Calculated properties

NdPaO4 in I41/amd; r2SCAN meta-GGA; G 72 GPa; modulus of elasticity in tension 193 GPa
CaCdHfS4 in P4122; r2SCAN meta-GGA; G 24 GPa; modulus of elasticity in tension 65 GPa
Ti30WMo6N39 in P-31m; r2SCAN meta-GGA; G 186 GPa; modulus of elasticity in tension 459 GPa
Sc2TaC2Br in P63/mmc; r2SCAN meta-GGA; G 88 GPa; modulus of elasticity in tension 217 GPa
CuFe5O9 in P-1; r²SCAN+U; G 92 GPa; modulus of elasticity in tension 242 GPa
Zr3TiIn4Si6Te2 in Amm2; r²SCAN+rVV10; G 45 GPa; modulus of elasticity in tension 111 GPa
LuAlO3 in P63/mmc; r2SCAN meta-GGA; G 99 GPa; modulus of elasticity in tension 255 GPa
Fe(NO3)2 in C2/c; r²SCAN+U+rVV10; G 18 GPa; modulus of elasticity in tension 47 GPa
SnB2O4 in Ama2; r2SCAN meta-GGA; G 102 GPa; modulus of elasticity in tension 252 GPa
CsBi6NiGe4Te18 in P-3m1; r²SCAN+rVV10; G 4 GPa; modulus of elasticity in tension 11 GPa
CsNaLu2Te4 in Cmcm; r²SCAN+rVV10; G 17 GPa; modulus of elasticity in tension 44 GPa
Ba4Ta6O19 in I23; r2SCAN meta-GGA; G 47 GPa; modulus of elasticity in tension 120 GPa
In2GaN3 in Pna21; r2SCAN meta-GGA; G 71 GPa; modulus of elasticity in tension 186 GPa
TiNbAl2 in I4/mmm; r2SCAN meta-GGA; G 70 GPa; modulus of elasticity in tension 179 GPa
Pb2RuIrO7 in Imma; r2SCAN meta-GGA; G 94 GPa; modulus of elasticity in tension 236 GPa
TaFeP in Pnma; r²SCAN+rVV10; G 163 GPa; modulus of elasticity in tension 412 GPa
W4Mo4Re3Si22 in C2/m; r2SCAN meta-GGA; G 183 GPa; modulus of elasticity in tension 434 GPa
3R-NbS2; r²SCAN+D4; G 29 GPa; modulus of elasticity in tension 72 GPa
Lu3CuO6 in P-1; r²SCAN+U+rVV10; G 76 GPa; modulus of elasticity in tension 199 GPa
GdBi11O12(SO3)6 in P1; r2SCAN meta-GGA; G 27 GPa; modulus of elasticity in tension 71 GPa
Hf2Nb2Ge2C3 in R-3m; r2SCAN meta-GGA; G 96 GPa; modulus of elasticity in tension 247 GPa
KCo4Al2As2 in P4/mmm; r2SCAN meta-GGA; G 50 GPa; modulus of elasticity in tension 114 GPa
c-TiS2; r²SCAN+rVV10; G 35 GPa; modulus of elasticity in tension 88 GPa
Ti8Ga2Sb3N4 in R3; GGA-PBEsol; G 32 GPa; modulus of elasticity in tension 82 GPa